{"formula": "gallium zinc oxide (amorphous, 2 Ga per 1 Zn)", "case": "Ga atom (bonded to 5 O; to 4 O without the defect; 1.87 Å from the defect) at an O vacancy (charge +2; the missing O was bonded to 3 Ga; nearest metals Ga at 1.9 Å, Ga at 1.9 Å, Ga at 2.1 Å, Ga at 3.2 Å and Zn at 3.5 Å)", "xc": "LAK on r²SCAN geometries", "remark": "such values missed their lab check; a learned potential made the glass; includes a lasting rearrangement of the glass", "quadrupole coupling C_Q of ⁷¹Ga [MHz]": 19.5}
{"formula": "wurtzite GaN", "sg": "P63mc", "case": "K on Ga's site, charge +1, spin 3/2, about Cs symmetry, nucleus: Ga with 4 N at 1.93 to 1.95 Å, 1.95 Å from the atom with the most spin, mean of 2 alike", "xc": "DFT-HSE06", "remark": "a state with opposed spins is lower; the ground state is unsure", "quadrupole coupling eQVzz/h of ⁶⁹Ga [MHz]": 17.5, "field-gradient asymmetry η": 0.55, "net spin on the atom (in its Voronoi cell) [electrons]": -0.007, "net s spin on the atom (in its PAW sphere) [electrons]": -0.005, "net p spin on the atom (in its PAW sphere) [electrons]": -0.012, "net d spin on the atom (in its PAW sphere) [electrons]": 0.007}
{"formula": "bare NiAl(110) surface", "case": "ordered monolayer of the thiol C6HF5S (R-SH → RS* + ½ H2, R = pentafluorophenyl), coverage 3.46 molecules nm⁻², 2 per surface cell", "xc": "rev-vdW-DF2", "remark": "this kind of calculation missed its lab check", "monolayer thickness (from the uncoated surface's top atom to the molecules', not counting H) [Å]": 6.3}
{"formula": "hexagonal lanthanum sesquioxide", "sg": "No. 164", "case": "Si-for-La substitution paired with H at an interstitial site (Si_{La}–H_{i}), charge -2, C1 symmetry, local vibrational mode: the 2nd highest of 5", "xc": "RPBE at r²SCAN's lattice", "remark": "the structure may be metastable in r2SCAN", "harmonic wavenumber [cm-1]": 882}
{"formula": "zinc-blende GaAs", "sg": "F-43m", "case": "vacancy of As next to interstitial H, net spin 0 μB at charge 0 and 1 μB at charge -1, in a metastable form at charge 0 and -1", "xc": "DD-r²SCAN", "remark": "one charge is never the lowest (negative U)", "mass-weighted displacement ΔQ between the charge states (0/-1) [amu^½ Å]": 5.19, "largest displacement of an atom between the charge states (0/-1) [Å]": 0.55}
{"formula": "the reaction H2* + Cl* → HCl* + H* on Ni/Si-terminated NiSi(111) precovered with 6.9 Cl per nm²", "case": "1.16 nm² cell", "xc": "harmonic transition-state theory on optB88-vdW//rev-vdW-DF2", "remark": "the same calculation in rev-vdW-DF2 missed its lab check on clean surfaces' barriers; the layer rearranges into a higher form than its reference, and a lower one may exist", "log10 of the forward rate constant in s⁻¹ (200 °C, per site at unit coverages)": -0.4, "log10 of the forward rate constant in s⁻¹ (300 °C, per site at unit coverages)": 1.3, "log10 of the forward rate constant in s⁻¹ (400 °C, per site at unit coverages)": 2.5, "log10 of the backward rate constant in s⁻¹ (300 °C, per site at unit coverages)": 8.1}
{"formula": "hydrogenated amorphous carbon with 36 atomic percent hydrogen (simulated as C96H54)", "case": "reaction C=C + HBr → C(Br)-CH of one molecule with one C=C bond, at one 1.34 Å bond picked as typical, with the attacked C bonded to 1 H and 2 C, and the double bond's other C to 3 C at angles of 113° and 127° to the bond", "xc": "r²SCAN+rVV10", "remark": "the glass is a bond-switching model", "zero-point correction to the energy of the molecule beside the bond before it reacts (relative to the free gas and the empty glass) [eV]": 0.06, "zero-point correction to the reaction energy (from the free gas and the empty glass) [eV]": 0.21}
{"formula": "α-Ga2O3 (R-3c) doped with Sn on 3.12% of the Ga sites (1.3×10²¹ cm⁻³)", "case": "periodic dopants in charge state q = 0, undoped lattice parameters from r2SCAN, w/o SOC", "xc": "HSE06 on r²SCAN geometries", "remark": "not checked against measurements", "Fermi level above the conduction band edge (undoped host with as many electrons in jellium) [eV]": 1.335}
{"formula": "hafnium(IV) oxide", "case": "PKA on the Hf sublattice, monoclinic baddeleyite, a < b < c, β = 99°, bonded to 7 O, 192-atom supercell at 0 K, recoil along [-0.66 0.46 -1], 10° from pointing at a bonded neighbour, impact parameter 0.4 Å to the O atom 2.2 Å ahead, single trajectory at 61.6 eV recoil energy", "xc": "r²SCAN molecular dynamics", "kinetic energy of the struck atom (at 1043.43 fs) [eV]": 0.04}
{"formula": "gas-phase formation of Sc(CH3)3 and Al(CH3)2Br from Sc(CH3)2Br and Al(CH3)3 via ligand exchange", "xc": "ωB97X-D3(BJ)", "Sc-C distance (new bond in the first product) [Å]": 2.19, "Sc-C Mayer bond order (new bond in the first product)": 0.99, "Hirshfeld charge on the Sc in the first product [e]": 0.80, "Al-Br distance (new bond in the second product) [Å]": 2.27, "Al-Br Mayer bond order (new bond in the second product)": 1.12, "Hirshfeld charge on the Al in the second product [e]": 0.55}
{"formula": "Se-doped BP (F-43m, 3.12% of P sites substituted, 1.3×10²¹ cm⁻³)", "case": "periodic dopants in charge state q = 0, undoped lattice parameters from r2SCAN, w/o SOC", "xc": "DFT-r2SCAN", "remark": "not checked against measurements", "Fermi level above the conduction band edge (undoped host with as many electrons in rigid bands) [eV]": 0.304, "density of states at the Fermi level (undoped host with as many electrons in rigid bands) [per eV per cm³]": 6.9e+21}
{"formula": "aqueous-phase rupture of the Sn–N linkage in SnF3-NHSn(OH)3, a molecular model of surface-oxidised tin nitride, by water alone", "case": "hydrolysis in pure water, 3 additional explicit water molecules", "xc": "PBE0-D3(BJ)/SMD//B3LYP-D4", "remark": "this method missed its lab check; includes the metal's uptake of water; the metal may hold too few waters; forms with a further bridge, which can be much lower, were left out", "Gibbs energy of the reactant complex relative to the separated reactants (25 °C) [kJ/mol]": -166.9, "Gibbs energy of the transition state relative to the separated reactants (Sn-N breaks, 25 °C) [kJ/mol]": -81.3, "Gibbs energy of the product complex relative to the separated reactants (25 °C) [kJ/mol]": -169.2}
{"formula": "the reaction Pt(CH3)3(Cp)* + H* → Pt(CH3)3* + CpH* on Pt(111)", "xc": "r²SCAN+rVV10//rev-vdW-DF2", "remark": "the same calculation in rev-vdW-DF2 missed its lab check; only an estimate, as no saddle converged", "activation barrier from the separately adsorbed reactants [eV]": 0.70}
{"formula": "amorphous In-Ga-Zn oxide (In:Ga:Zn = 10:1:1)", "case": "O atom (bonded to 4 In; to 3 In without the defect; 3.18 Å from the defect) at an O vacancy (charge 0; the missing O was bonded to 2 In and 1 Ga; nearest metals Ga at 1.5 Å, In at 1.6 Å, In at 2.3 Å, In at 3.2 Å and In at 3.5 Å)", "xc": "LAK on r²SCAN geometries", "remark": "such values missed their lab check; a learned potential made the glass", "quadrupole coupling C_Q of ¹⁷O [MHz]": 2.04}
{"formula": "bare InP(110)", "case": "surface In atom (bonded to 2 P, and to N of the adsorbate; 0.7 Å below the adsorbate-free surface's top heavy atom) beside reacted NF3 (split into N (on In and P), 2 × F (on P) and F (on In)), coverage 0.68 per nm²", "xc": "PBEsol ΔSCF on r²SCAN+rVV10 geometries", "remark": "its lab check passed, but had no case like this; other products may be lower", "core-level In 3d5/2 binding-energy shift (relative to the substrate's own line) [eV]": 0.70}
{"formula": "indium gallium oxide (amorphous, 2 In per 1 Ga)", "case": "In atom (bonded to 6 O; 3.52 Å from the defect) at interstitial H (charge +1; as a hydroxyl; nearest metals In at 2.6 Å, Ga at 2.6 Å, In at 2.7 Å, In at 2.8 Å and In at 3.5 Å)", "xc": "DFT-r2SCAN", "remark": "such values missed their lab check, which had only other elements; a learned potential made the glass", "quadrupole coupling C_Q of ¹¹⁵In [MHz]": 309, "field-gradient asymmetry η": 0.78}
{"formula": "tetragonal (P42/nmc) Hf0.5Zr0.5O2 co-doped with Ga on 3.12% and Sc on 3.12% of the cation sites, with compensating vacancies on 1.56% of the O sites", "case": "cell and ions relaxed to zero stress, single Hf15Zr15GaScO63 SQS cell", "xc": "r²SCAN+rVV10", "remark": "the tetragonal cell is distorted, and is tetragonal only on average", "density [g/cm³]": 8.080, "effective polar phonon frequency [cm-1]": 221}
{"formula": "one Y atom on substrate-free monolayer 1H-MoTe2 with an isolated O_Te point defect in the top Te sublayer", "xc": "rev-vdW-DF2 on r²SCAN+rVV10 geometries", "remark": "not checked against measurements; a trap on the path costs more to leave; from below, a trap on the path costs more to leave; assumes that the spin changes freely", "barrier to pass through the sheet from where it lands (from above) [eV]": 2.28, "barrier to pass through the sheet from where it lands (from below) [eV]": 0.55}
{"formula": "the B20 CoSi(001) / one sheet of graphene / B20 CoSi(001) junction", "case": "listed from the bottom up, matched at 4:15:4 surface cells, strained by up to 1.5%, each crystal's close-packed rows turned from the last one's by 7° then 7°, taking the sheet's zigzag rows", "xc": "rev-vdW-DF2", "remark": "the same calculation in r2SCAN missed its lab check; an idealized interface; a lower structure may exist", "work of adhesion (between the lower CoSi and the graphene) [J/m²]": 0.43}
{"formula": "ordered Sc0.125Al0.875N", "sg": "No. 8", "case": "Li at an interstitial site (Li_{i}), chemically ordered alloy, elemental reservoirs (Δμi = 0 for all species)", "xc": "r²SCAN with HSE06 band edges", "remark": "a lower state may be missing; not checked against measurements", "formation energy with Fermi level in mid gap [eV]": 0.59, "most stable charge with Fermi level in mid gap [e]": 1}
{"formula": "SnS-type monolayer PbGeTe2 with Ge and Te in the upper half and Pb and Te in the lower half", "case": "with no polar displacement, on the polar form's lattice", "xc": "DFT-PBEsol", "remark": "not checked against measurements", "energy relative to the polar form [meV per 4-atom cell]": 57.13}
{"formula": "amorphous In-Ga-Zn oxide (In:Ga:Zn = 2:3:1)", "case": "O atom (bonded to 4 In; 2.73 Å from the defect) at interstitial H (charge -1; as H on metal; nearest metals In at 1.8 Å, In at 2.1 Å, Ga at 2.7 Å, Ga at 2.8 Å and In at 3.2 Å)", "xc": "LAK on r²SCAN geometries", "remark": "such values missed their lab check; a learned potential made the glass; the structure isn't a minimum in HSE06; usually not the lowest form at this charge; includes a lasting rearrangement of the glass", "quadrupole coupling C_Q of ¹⁷O [MHz]": 1.17}
{"formula": "adsorbed SiH2Cl on iPr-amd-precovered (1.3 nm⁻²) Co/Si-terminated CoSi(100)", "case": "1.56 nm² cell, iPr-amd: N,N'-diisopropylacetamidinate", "xc": "rev-vdW-DF2", "shortest bond from adsorbate Si to surface Co [Å]": 2.24, "shortest bond from adsorbate Si to surface Si [Å]": 2.72, "shortest bond from adsorbate H to surface Co [Å]": 1.58, "shortest bond from adsorbate Cl to surface Co [Å]": 2.53, "longest Si-H bond length within the adsorbate [Å]": 1.75, "Si-Cl bond length within the adsorbate [Å]": 2.30}
{"formula": "Si dangling bond (Si_2O≡Si•) near the interface of the HfO2/SiO2 stack with Si(001) (model 2)", "case": "0.5 Å into the Si from interface 1, the upper (001) face of Si against SiO2, total charge 0, reaction: Si• + NH3 → Si-NH2 + H", "xc": "DFT-r2SCAN", "remark": "one path at one site in one model; the bonds that change differ from those named; the released atom ends up bonded, not free; not checked against measurements", "reverse barrier [eV]": 1.43}
{"formula": "amorphous Al2O3 film on amorphous InGaZnO4", "case": "Ga atom (bonded to 3 O at 1.88 to 2.10 Å and 1 Zn at 2.46 Å; 1.4 Å from the defect's centre; 2.7 Å into the amorphous InGaZnO4 from the interface) at an O vacancy (charge 0; 3.9 Å into the amorphous InGaZnO4 from the interface) in a stack", "xc": "PBEsol ΔSCF on HSE06 geometries", "remark": "atoms' shifts narrowly missed their lab check; one small model of the interface; includes a wider rearrangement of the stack", "core-level Ga 2p binding-energy shift (relative to the mean line inside the amorphous InGaZnO4 without the defect) [eV]": -0.91, "initial-state part of the Ga 2p shift (relative to the mean line inside the amorphous InGaZnO4 without the defect) [eV]": -0.12, "final-state (screening) part of the Ga 2p shift (relative to the mean line inside the amorphous InGaZnO4 without the defect) [eV]": -0.79}
{"formula": "tetragonal (P42/nmc) HfO2 with Al on 3.12% of the cation sites and V on 3.12% of the cation sites", "case": "stress-free, one quasi-random Hf30AlVO64 cell", "xc": "HSE06 on r²SCAN+rVV10 geometries", "remark": "not checked against measurements; the tetragonal cell is distorted, and is tetragonal only on average", "computed band gap (counting any defect levels) [eV]": 3.70}
{"formula": "gas-phase dissociative ionization e⁻ + Co(CO)(NO)(NMe3) → Co(NO)(NMe3) + CO⁺ + 2 e⁻", "xc": "ωB97M-V//ωB97X-D3(BJ)", "remark": "not checked against measurements; spin-contaminated", "thermochemical threshold energy at 0 K [eV]": 15.37}
{"formula": "an N dangling bond (backed by two Si) with S in place of the N near the interface of Si3N4 on the polar faces of GaN", "case": "5.4 Å into the amorphous Si3N4 from interface 1, the Ga face, (0001), of GaN against Si3N4", "xc": "DFT-r2SCAN", "remark": "one site in one model; not checked against measurements", "passivation reaction energy (negative if exothermic) exchanging atoms with orthorhombic S8 and N2 molecules (Fermi level at mid-gap of GaN) [eV]": -0.42}
{"formula": "fourth transition state in the aqueous cleavage of the Si-O bond of SiF3-OSiH3 (a cluster model of SiO2) by NH2OH (by its O)", "case": "3 further explicit waters, etchant at 1 mol/L, associative path; at this point: 2 H transfers", "xc": "ωB97M-V/SMD//B3LYP-D4", "Si-O Wiberg bond order (bond to the leaving group)": 0.52, "intrinsic atomic orbital charge on the central Si [e]": 1.91, "intrinsic atomic orbital charge on the leaving O [e]": -0.98}
{"formula": "aqueous HCl etching of the Ge-O bond in a Ge(GeH3)3-OGeH3 cluster modelling native germanium oxide", "case": "3 additional explicit water molecules, 1 M preassociated etchant, associative pathway", "xc": "LC-ωPBE-D3(BJ)/SMD//B3LYP-D4", "remark": "this method missed its lab check; the change with temperature is unreliable; rough, as its top isn't a saddle", "log10 of the Eyring rate per bond in s⁻¹ (80 °C, 1 mol/L of preassociated etchant)": 7.5}
{"formula": "Y at the Σ5 (310)[001] symmetric tilt grain boundary in fcc Cu", "case": "most stable site, one solute atom per 0.81 nm²", "xc": "DFT-r2SCAN", "shortest Y-Cu distance from the solute [Å]": 2.77, "Bader charge of the Y solute [e]": 1.69, "Voronoi volume of the Y solute [Å³]": 16.0}
{"formula": "4H-SiC (P63mc) with Ti on 6.25% of the Si sites (3.0×10²¹ cm⁻³)", "case": "periodic array of neutral dopants, site beside 4 C (quasi-cubic), at the undoped r2SCAN lattice, site symmetry 3m, no spin-orbit coupling", "xc": "HSE06 on r²SCAN geometries", "remark": "not checked against measurements; another form is close in energy, and other methods may prefer it", "number of free carriers per dopant in the host's bands": 0.00}